{"compound": "bare θ-TaN(0001), ending in Ta", "system": "O atom (in C3H7O; bonded to C, and to 3 Ta of the surface) of reacted iPrOH (split into C3H7O (on Ta) and H (on Ta)), at a coverage of 1.12/nm²", "method": "PBEsol ΔSCF on r²SCAN+rVV10 geometries", "remark": "not checked against measurements; the surface is metastable, as it has a lower form; other products may be lower", "core-level O 1s binding-energy shift (relative to O bonded to H and C in gaseous iPrOH, after adding the adsorbate-free surface's work function) [eV]": -0.69}
{"compound": "amorphous multicomponent oxide with In, Ga and Zn cations in a mole ratio of 1:1:4", "system": "O atom (neighbours Ga at 1.90 Å (which has 4 O), Ga at 1.93 Å (4 O), Zn at 2.04 Å (4 O), In at 2.33 Å (5 O); 3.16 Å from the defect) at an O vacancy (charge 0; the missing O was bonded to 2 In and 2 Zn; nearest metals In at 1.5 Å, Zn at 1.8 Å, Zn at 2.2 Å, Ga at 3.0 Å and In at 3.1 Å)", "method": "HSE06 ΔSCF on r²SCAN geometries", "remark": "not checked against measurements; a learned potential made the glass", "ΔBE(O 1s) relative to the O mean in the defect-free film [eV]": 0.73}